Calculated properties

In2NSc6 [Fm-3m]
functional: r2SCAN-L
DOS within ~0.2 eV of E_F: 1.028 states/eV per atom

GePb6Sn [Pmm2], at p = 1.5 GPa
functional: OFR2
DOS within ~0.2 eV of E_F: 0.254 states/eV per atom

Ag2PdTe [Cmcm]
functional: optPBE-vdW
DOS within ~0.2 eV of E_F: 0.121 states/eV per atom

ZnY2Cu2 [P4/mbm]
functional: vdW-DF2
remark: doubtful
DOS within ~0.2 eV of E_F: 0.834 states/eV per atom

S6SnTaTi [R3], +1.6% (0001) biaxial strain, out-of-plane dimension fixed
functional: rVV10
DOS within ~0.2 eV of E_F: 0.229 states/eV per atom
E_strained − E_unstrained: 5.099 meV per atom
mean in-plane stress (negative in compression): 2.265 GPa

PuSi (plutonium monosilicide) [Pm-3m]
functional: DFT-LDA
DOS within ~0.2 eV of E_F: 2.619 states/eV per atom
mean carrier speed at the Fermi energy: 1.724 10⁵ m/s
electron spin polarization in an energy window around E_F: 74.48 %
maximum site-projected spin moment: 4.957 μB

Sn2HgS3 [I4/mmm]
functional: HSE06 hybrid DFT
DOS within ~0.2 eV of E_F: 0.235 states/eV per atom

L10 AuCu [P4/mmm]
functional: DFT (PBEsol)
DOS within ~0.2 eV of E_F: 0.304 states/eV per atom
mean carrier speed at the Fermi energy: 10.87 10⁵ m/s

MgY2 [I4/mmm], under biaxial strain of +0.75% in the (100) plane
functional: DFT (PBEsol)
DOS within ~0.2 eV of E_F: 1.477 states/eV per atom
mean carrier speed at the Fermi energy: 1.941 10⁵ m/s
E_strained − E_unstrained: 0.749 meV per atom
mean in-plane stress (negative in compression): 0.477 GPa

layered perovskite MoO4Sr2 [I4/mmm]
functional: TPSS
DOS within ~0.2 eV of E_F: 0.356 states/eV per atom

Al5AsN3P [R3m], at p = 15 GPa
functional: mBEEF
DOS within ~0.2 eV of E_F: 0.121 states/eV per atom

V2Mn3Al [Cmmm]
functional: MS-B86bl
remark: doubtful
DOS within ~0.2 eV of E_F: 0.399 states/eV per atom
electron spin polarization in an energy window around E_F: 66.60 %
maximum site-projected spin moment: 2.927 μB